Computed values

compound & system & method & q$_{IAO}$(Sr) [e] & intrinsic atomic orbital charge on the acetate ligand [e] & mean IAO charge of the aqua ligands [e] & IAO charge on the hydroxide ligand [e] & most positive H atomic charge (IAO) [e] \\
\hline
[Sr(C$_{2}$H$_{3}$O$_{2}$)(OH)(H$_{2}$O)$_{6}$](aq) & distorted capped square antiprismatic, singlet, ligand bound by 2 carboxyl O; ligand, in any protonation state: acetate & ωB97M-V/SMD//B3LYP-D4 with no outer waters & 1.77 & -0.92 & -0.04 & -0.60 & 0.424 \\